First-principles data

HSE06-D3(BJ)//r²SCAN+rVV10 predicts that the reaction O-H* + O-Ti(NMe2)3* → (O)2Ti(NMe2)2* + HNMe2 (later ligand exchange; following O-H* + Ti(NMe2)4 → O-Ti(NMe2)3* + HNMe2; the grafted Ti is bonded to one O of the surface) on 2×1-reconstructed silicon (100) surface with each dimer capped by one OH and one H, every OH at the same end along the row (1.18 nm² cell) (remark: its k-points omit Γ, so the gap may be too wide; may be largely strain) has a calculated band gap of the thin slab after the reaction step (surface states included, any gas-phase product removed) of 1.98 eV, an E_HOMO (slab, vs. vacuum, after reaction, any gas product removed) of -4.78 eV and a vacuum-aligned lowest empty level of the slab after reaction and purge of any gaseous product of -2.80 eV.

PBEsol gives Ni3Al [Pm-3m] (L12 structure, in tension along [110], other stresses relaxed) a magnetic moment per 4-atom cell at 10% tensile strain of 0.00 μ_B.

HSE06 predicts that interstitial Co in cubic BAs [F-43m] (in the lowest form on its migration path) (remark: not checked against measurements) has a relaxation volume in charge state 0 of 8.0 Å3.

r2SCAN predicts that Ge-doped Pbcn Hf0.75Zr0.25O2 (6.25 cat.% Ge) (stress-free, one quasi-random Hf23Zr7Ge2O64 cell) (remark: not checked against measurements) has a ΔE vs. Pca2_1 of 1.0 meV per formula unit.

DD-r²SCAN gives nitrogen at an interstitial site (N_{i}) in sapphire (Al2O3) (net spin 1 μB at charge 0 and 0 μB at charge -1, in a metastable form at charge -1) (remark: such values missed their lab check) a classical (Franck-Condon) emission energy for radiative electron capture at charge 0 of 3.38 eV, a vertical optical ionization energy, electron to the conduction band, initial charge state -1 of 6.85 eV, a vertical emission energy for recombination of a valence band hole with the defect in charge state -1 of 3.30 eV and a vertical hole photoionization energy of the defect in charge state 0 of 6.77 eV.

r2SCAN predicts that a Zn atom (bonded to 4 O; 2.40 Å from the defect) at interstitial H (charge +1; as a hydroxyl; nearest metals Zn at 2.4 Å, Zn at 2.4 Å, Zn at 2.5 Å, In at 2.7 Å and Zn at 2.8 Å) in a-In–Ga–Zn–O with cation ratio In:Ga:Zn = 1:1:2 (remark: such values missed their lab check; a learned potential made the glass; includes a lasting rearrangement of the glass) has an electric quadrupole interaction constant C_Q(⁶⁷Zn) of -19.6 MHz and an electric-field-gradient (EFG) asymmetry η of 0.24.

r2SCAN predicts that the zirconium–nitrogen complex (Zr_{Hf}–N_{O}) in o-HfO2 [No. 29] (charge +1, at a 3-fold site of O, C1 symmetry, local vibrational mode: the only one) (remark: the structure may be metastable in r2SCAN; may lie within the host's longitudinal optical band) has a KE(defect N)/KE(mode) of 0.39 and a fractional contribution to the kinetic energy of the mode from one oxygen atom located 1.54 Å from the defect nitrogen of 0.32.

PBEsol on r²SCAN geometries predicts that amorphous Ru46W28N26 with one W atom replaced by K (mean over sites) (remark: not checked against measurements; a learned potential made the glass; only 2 sites gave a value) has a substitutional defect formation energy (bulk K and bulk W reservoirs) of 3.55 eV.

HSE06-D3(BJ)//r²SCAN+rVV10 with a CCSD(T) cluster correction predicts that the reaction PH3(g) → PH2* + H* (dissociative adsorption) at the two atoms of one dimer (bare C and bare C) on otherwise H-covered C(001)-2×1 (diamond) (1.01 nm² cell) (remark: not checked against measurements) has an energy of adsorption before reaction, with negative values for bound states of -0.25 eV and a reaction energy with the separated reactants as the zero of energy, to the product of -3.17 eV.

r²SCAN + defect scattering theory gives O at a vacancy of Pd near Pd on Al's site in PdAl [No. 198] (remark: not checked against measurements; another form has nearly the same energy) a residual resistivity per atomic percent in the dilute limit of 69.7 μΩ cm per at.%.

rev-vdW-DF2 predicts that Rh(C2H4)(acac)* on Rh(100) (acac: acetylacetonate) has a q_ads (Bader) of -0.55 e, a work function shift on adsorption at 1 adsorbate per 1.82 nm² of -0.66 eV and a highest-frequency harmonic mode of the adsorbate of 3091 cm⁻¹.

optB88-vdW//rev-vdW-DF2 predicts that the loss of one H atom from adsorbed CHCHO to the Ir(100) surface, leaving CHCO* and H* (remark: the same calculation in rev-vdW-DF2 missed its lab check; the saddle has no imaginary mode on a rigid slab; the saddle is mainly another motion than the bond's breaking) has an activation energy from the adsorbed reactant of 0.63 eV.